Sn2Si3C2Ge3 in I-4m2, #119, Ga_{Si} defect (next to 4 C), 1 in 15 by PBEsol → N(E) within ~0.4 eV of EF 0.119 states/eV per atom
Sc2TiSnN in P4/mmm, #123, As_{N} defect, 1 in 6 by r2SCAN+D3(BJ) → N(E) within ~0.4 eV of EF 0.812 states/eV per atom
Nb4ZnAlC2 in P-6m2, Zr substituting for Nb (site 1 of 2), 1 in 16 by HSE12s → N(E) within ~0.4 eV of EF 0.352 states/eV per atom
Ti2TaNbSe8 in Cm, #8 by r2SCAN-L → N(E) within ~0.4 eV of EF 0.427 states/eV per atom
ScPd9Ag2 in P4/mmm, #123, Vac_{Ag}[0] defect, 24-atom cell by OFR2 → N(E) within ~0.4 eV of EF 0.893 states/eV per atom
Nb2WSe2Te4 in P3m1, #156, Vac_{Nb}[0] defect (site 2 of 2), 36-atom cell by TASK → N(E) within ~0.4 eV of EF 0.396 states/eV per atom
TiNi4Cu in F-43m, #216, Vac_{Cu}[0] defect, 24-atom cell by WC → N(E) within ~0.4 eV of EF 0.807 states/eV per atom
Sc5Te2 in Cmcm, #63, Vac_{Sc}[0] defect (site 2 of 5), 28-atom cell by LDA → N(E) within ~0.4 eV of EF 1.050 states/eV per atom
Pd6InSn in P-6m2 by OFR2 → N(E) within ~0.4 eV of EF 0.533 states/eV per atom
Y2IrIn in P4/mmm, #123, Y_{Ir}[0] defect, 32-atom cell by HSE06 → N(E) within ~0.4 eV of EF 0.467 states/eV per atom
Sc4IrCo2 in R-3m, #166 by LDA → N(E) within ~0.4 eV of EF 0.636 states/eV per atom
Hf2Si in I4/mcm, #140 by HSE12s → N(E) within ~0.4 eV of EF 0.317 states/eV per atom
MnPdP in P31m, neutral P vacancy (3-fold site), 27-atom cell by HISS → N(E) within ~0.4 eV of EF 0.225 states/eV per atom, spin polarization around the Fermi energy 30.66 %, net μ_spin per cell 36.8 μB, maximum site-projected spin moment 4.236 μB
CaZrP2 in R-3m, #166, Ti_{Zr} defect, 1 in 7 by HSE06 → N(E) within ~0.4 eV of EF 0.098 states/eV per atom
PdTl2 in I4/mcm, #140, Pt_{Pd} defect, 1 in 8 by r²SCAN → N(E) within ~0.4 eV of EF 0.410 states/eV per atom
La2CuAl3 in P63/mmc, #194, Al_{i}[0] defect, 36-atom cell by PBEsol → N(E) within ~0.4 eV of EF 0.535 states/eV per atom